compound; space group; functional; remark; mixing energy relative to AgCu2I4 and AgAu2I4 in the I-4 structure [meV atom⁻¹]
AgCuAuI4; C2; SevenNet-l3i5 (machine-learned potential); -; 0.919
Ag2Cu3AuI8; C2; OFR2; doubtful: it includes the strain energy of another functional's geometry; 1.733